Simulation summary

With PBEsol, we obtain for Mg3SSe2 in Cc an average electron effective mass of 0.20 m0.
Calculations on a neutral oxygen monovacancy (V_O) (site 2 of 2) in LiO3Ru in C2/m (30-atom cell, from the pure elements) with optB88-vdW (remark: doubtful: it includes the strain energy of another functional's geometry) yield a formation enthalpy of 2.8 eV.
With PBEsol, we obtain for rhodium at the iridium position (Rh_Ir) in IrO4Rb3 in I4/mmm (1 in 4) a N(E) within ~0.4 eV of EF of 0.409 states/eV per atom, a spin polarisation near the Fermi level of 85.88 %, a total spin moment ms of the cell of 8 μ_B and a maximum atom-resolved spin moment of 0.989 μ_B.
Calculations on Hg substituting for Zn in VNi2Zn in P4/mmm (1 in 8) with OFR2 yield a N(E) within ~0.4 eV of EF of 0.735 states/eV per atom.
Calculations on the Bi2Hg (11-20) surface in P-3m1 (9.0 Å film) with HSE06 yield an E_vac − E_VBM of 4.5 eV.
With HSE06, we obtain for H3LiO6Si2 in Fdd2 a calculated E_gap of 7.2 eV.
With LDA, we obtain for selenium at the arsenic position (Se_As) in Ag2AsS4Zn in I-4 (1 in 4) (remark: doubtful: the cells may differ in a second way, such as a distortion that only some of them made, so their differences needn't come from the stated change) a N(E) within ~0.4 eV of EF of 0.196 states/eV per atom.
With r2SCAN+SOC, we obtain for titanium at the zirconium position (Ti_Zr) (site 2 of 2) in Rh12ScZr3 in P4/mmm (1 in 6) a N(E) within ~0.4 eV of EF of 0.854 states/eV per atom.